Calculated properties

Within HSE06, Ga4Al2O9 [P-3c1] is found to have an energy of formation of -2.33 eV per atom.
BaGeSiO5 [P212121] was studied in HSE06, where its energy of formation equals -2.58 eV per atom.
Within r2SCAN+rVV10, Bi2O2S (bismuth oxysulphide) [Pnnm, no. 58] is found to have a shear modulus of 26 GPa and a Young's modulus of 69 GPa.
Within r2SCANh, AgSbO3 [Pnn2] is found to have an energy of formation of -1.11 eV per atom.
Within r2SCAN, the (110) surface of FeCoSb [F-43m] is found to have a surface energy of 1.53 J/m².
Within r2SCAN, GaAl2As3 [Cc] is found to have a bulk modulus of 75 GPa.
Within r2SCAN, H in an interstitial position (H_i) in tungsten technetium silicide WTc2Si [P4/mmm, no. 123] is found to have a binding energy of one added H atom of -0.88 eV, a volume that one added H atom takes up of 1.7 Å³ and a change of the cell's net moment with one H atom added of 0.00 μB.
a (13-41)-oriented ordered IrTe1.5Se1.5 surface [R-3, no. 148] was studied in r2SCAN+rVV10, where its surface energy equals 0.18 J/m².